Simulation summary

Sc diffusion along the coincidence interface of Ru(0001) with Ti-terminated TiN(111), lattices matched 16:13 by surface cells, in-plane rotation 13.9°, TiN lattice strained to fit by 0.3% and 0.3%
functional: PBEsol
remark: the same calculation in r2SCAN missed its lab check; an idealized interface
energy of the substitutional Sc above the most stable state of Sc there: 0.00 eV
energy of the pair of substitutional Sc and a vacancy on Ru sites above the most stable state of Sc there: 1.49 eV